{"compound": "LiBTe₂", "space_group": "I-42d, #122", "method": "r²SCAN+rVV10", "ε(0)": 8.6}
{"compound": "NaMgAs", "space_group": "P63mc", "method": "r²SCAN+rVV10", "ε(0)": 14.5}